4H-SiC, Mo<sub>Si</sub>, polytype 4H, cubic (k) Si site, charge state +2, N<sub>def</sub> = 1E20 cm^-3, carrier scattering of phonons omitted | PBEsol (partly with r2SCAN force constants) + T-matrix and Boltzmann transport (remark: the same calculation in r2SCAN missed its lab check on dopants that give free carriers; the defect's scattering is probably a little low; from a small supercell, whose images affect the defect strongly) | κ<sub>L</sub> (⊥ c, 300 K) 161 W m-1 K-1 | κ<sub>ph</sub>(300 K) along c 142 W m-1 K-1